DFT results

Within r2SCAN, the Ca-Y-Al compound CaYAl4 (F-43m) is found to have an average volume per atom of 20.5 Å3/atom. Within HSE06, CuAl3Sb2Te2 (P-4m2) is found to have a BTE-calculated κ_latt in the direction of easiest heat flow at 300 K (DFT-HSE06) of 16.20 W/m-K.